Simulation summary

Crystal; Symmetry; System; Functional; Valence band maximum below the vacuum level [eV]
Bi2Si2O7; C2/m; (001) surface, ending in half a plane of Bi over 3 O, from the bulk band edges; HSE; 4.44
Sr4SeS3; C2/m, monoclinic; (31-1) face, top layer Sr4SeS3, then Sr4SeS3, from the bulk band edges; HSE; 5.09
BaPdF4; I4/mcm, tetragonal; (001) face, top layer half a layer of Pd, then 2 F, from the bulk band edges; HSE; 8.33
CaInAlS4; Cmcm, orthorhombic; (110) face, top layer InAl, then S, from the bulk band edges; r²SCAN; 6.44